Computed values

| Compound | Space group | System | Method | Remark | Result |
|---|---|---|---|---|---|
| bare monoclinic HfO2(-111) | - | band of the antisymmetric C-H stretch of CH3 bonded to N (the higher in wavenumber of 2 such; one mode per cell) at the reacting site after the step SiMe3(NMe2) → SiMe3* + NMe2*, 1.3 nm² cell | rev-vdW-DF2 | the product may have lower forms | mean length of the stretching bonds 1.103 Å |
| HNEtMe adsorbed on amorphous SiO2 with 4.1 OH per nm² | - | 0.69 intact molecules per nm² | r2SCAN+rVV10 | this method missed its lab check; one small patch, and a learned potential made the glass; the surface is metastable, as it has a lower form; at best metastable, as a reacted form is lower in r2SCAN+rVV10 | adsorption energy (negative if bound) -1.07 eV |
| InGaZnO₄ | #10 | N_O–Si_Ga pair, ordered cations, ground-state configuration in each charge state | HSE06 hybrid DFT | not checked against measurements | change in formation energy at a hydrostatic volume change of -1.5% (charge +2, Fermi level at the valence band top) 82 meV; change in formation energy at a hydrostatic volume change of +1.5% (charge +2, Fermi level at the valence band top) -86 meV; change in formation energy at -2% biaxial strain in the (001) plane (charge +2, Fermi level at the valence band top) -260 meV; change in formation energy at +2% biaxial strain in the (001) plane (charge +2, Fermi level at the valence band top) 224 meV; change in formation energy at -1% strain under uniaxial stress along [100] (charge +2, Fermi level at the valence band top) -8 meV; change in formation energy at +1% strain under uniaxial stress along [100] (charge +2, Fermi level at the valence band top) 5 meV |
| Si | - | Al_Si–Ga_Si pair, charge -1, spin 1/2, about C3v symmetry, nucleus: Si with 4 Si at 2.35 to 2.36 Å, 6.09 Å from the atom with the most spin, mean of 3 alike | HSE06 hybrid DFT | - | net spin on the atom (in its Voronoi cell) 0.024 electrons; net s spin on the atom (in its PAW sphere) 0.002 electrons; net p spin on the atom (in its PAW sphere) 0.010 electrons; net d spin on the atom (in its PAW sphere) 0.001 electrons |
| adsorbed SiH₂N(C(CH₃)(NCH₃))(CH₃) on δ-Ni₂Si(100) (Ni termination, lattice parameters b < a < c) | - | - | RPBE//rev-vdW-DF2 | the same calculation in rev-vdW-DF2 missed its lab check | formation energy (against CH4(g), NH3(g), SiH4(g) and H2(g)) 4.04 eV |
| CH₃CHCHC(CH₃)O* on Al/Ni-terminated NiAl(110) | - | - | detailed balance with unit sticking on optB88-vdW//rev-vdW-DF2 | the same calculation in rev-vdW-DF2 missed its lab check on binding energies | log10 of the desorption rate constant in s⁻¹ (200 °C) 5.6; log10 of the desorption rate constant in s⁻¹ (300 °C) 8.0; log10 of the desorption rate constant in s⁻¹ (400 °C) 9.6 |
| wurtzite GaN | P63mc | Ge on N's site, net spin 1 μB at charge +4 and 2 μB at charge +3, in a metastable form at charge +4 | HISS | it has rearranged away from the named sites; one charge is never the lowest (negative U); the same atoms are lower as another defect; the spin is unsure; a lower electronic state was found; one vibration describes it poorly; from an extrapolated curve; such barriers missed their lab check, and real ones can be far lower | classical capture barrier from the configuration-coordinate curves (electron capture at charge +4) 0.78 eV |
| polar orthorhombic (Pca21) Hf₀.₅Zr₀.₅O₂ with Ce on 12.5% of the cation sites | - | film orientation (111), -2% biaxial strain, Hf₁₄Zr₁₄Ce₄O₆₄ simulation cell, one quasi-random structure | r2SCAN meta-GGA | not checked against measurements | mean static permittivity (at fixed strain) 25.6; static permittivity normal to the film (at fixed strain) 27.1; mean optical permittivity 5.15; static permittivity along the long axis a (at fixed strain) 21.7; static permittivity along b (at fixed strain) 26.4; static permittivity along the polar axis c (at fixed strain) 28.5 |
| gaseous Cu(acac) | - | name: (acetylacetonato)copper | ωB97X-D3(BJ) | - | Hirshfeld charge on the Cu atom 0.41 e; Hirshfeld charge on the acetylacetonato ligand -0.41 e |
| an isolated pair of neutral B and V atoms | - | lowest electronic state found, spin-unrestricted | scalar-relativistic MP2 | unlike r2SCAN's | net number of unpaired spins (0.4 Å apart) 2; net number of unpaired spins (0.45 Å apart) 2; net number of unpaired spins (0.5 Å apart) 2; net number of unpaired spins (0.6 Å apart) 2; net number of unpaired spins (0.7 Å apart) 2; net number of unpaired spins (0.8 Å apart) 2 |
| amorphous In-Ga-Zn oxide (In:Ga:Zn = 2:1:3) | - | O atom (neighbours Ga at 1.87 Å (which has 4 O), Zn at 1.91 Å (5 O), Zn at 2.15 Å (3 O), In at 2.37 Å (5 O); 3.12 Å from the defect) at an O vacancy holding one H (charge -1; as H on metal; the missing O was bonded to 2 In, 1 Ga and 1 Zn; nearest metals In at 2.1 Å, Zn at 2.1 Å, Ga at 2.1 Å, In at 2.2 Å and Zn at 3.3 Å) | HSE06 ΔSCF on r2SCAN geometries | not checked against measurements; a learned potential made the glass; metals trap two of the electrons, and in HSE06 such forms are almost never as stable as charge +1; includes a lasting rearrangement of the glass; without the cell's charged background, about 0.2 eV higher per unit of positive charge | core-level O 1s binding-energy shift (relative to its element's mean in the defect-free film) 0.28 eV |
| pre-reactive complex for the oxidative addition reaction PtCl₂(CO) + Si₂H₆ → Pt(SiH₃)₂Cl₂(CO) in the gas phase | - | S = 0 | PBE0-D3(BJ)//ωB97X-D3(BJ) | not checked against measurements | enthalpy at 298 K relative to the separated reactants -141.4 kJ/mol |